First-principles data

Within DD-r2SCAN, a Nb dopant on a Hf site neighboring an O vacancy defect in monoclinic hafnium dioxide [P21/c] (O sublattice position coordinated by 4 Hf atoms, mean separation 2.20 Å, total spin magnetization 1 μB (charge state 0), 2 μB (charge state -1)) (remark: such values missed their lab check) is found to have a vertical transition energy for radiative electron capture, initial charge state 0 of 0.78 eV and a vertical absorption energy for exciting an electron from the defect at charge -1 to the conduction band of 2.43 eV.